First-principles data

ZrAu2Ga(110) [Fm-3m, #225], thickness t = 4.6 Å; GAM; surface energy σ 0.9 J/m²
CoPd2Al3(110) [P4/mmm, #123], thickness t = 4.1 Å; PBEsol; magnetic moment 0.2 μB per atom
Sc4Rh2CoPd(10-10) [R-3m, #166], thickness t = 3.9 Å; HSE06; electronic density of states near the Fermi level (within about 0.2 eV) 0.456 states/eV per atom
Cs2NaFeCl6 [I4/mmm], Se substituting for Cl, 1 in 18; r²SCAN+rVV10; cell spin magnetic moment 14 μ_B; maximum spin magnetic moment on a single atom 4.063 μ_B